Be<sub>4</sub>SeTe<sub>3</sub> (#115), phosphorus on the selenium site (PSe), 1 out of 8 / r2SCAN / length of lattice vector a 3.909 angstrom / cell length c 11.06 angstrom / doped-site bond distance d<sub>avg</sub>, averaged over the 4 nearest neighbours 2.160 angstrom / relative change in volume per atom -0.486 %
NbO (niobium monoxide) (#221) / r2SCAN / length of lattice vector a 4.217 angstrom / density ρ 7.233 g/cm3 / average nearest-neighbor distance 2.109 angstrom / average distance from O to its 4 nearest neighbors 2.109 angstrom; vs experimental value: a = 4.21 Å (X-ray diffraction), density 7.3 g/cm³ (cubic, theoretical density)
Sn<sub>3</sub>Ge<sub>6</sub>Si (#8) / r2SCAN / length of lattice vector a 13.85 angstrom / unit-cell edge length b 4.190 angstrom / cell length c 10.27 angstrom
Zr<sub>3</sub>Zn<sub>3</sub>N (#227), antimony on the zinc site (SbZn) (12-fold site), 1 out of 12 / r2SCAN / length of lattice vector a 12.17 angstrom / doped-site bond distance d<sub>avg</sub>, averaged over the 12 nearest neighbours 2.933 angstrom / relative change in volume per atom 2.161 %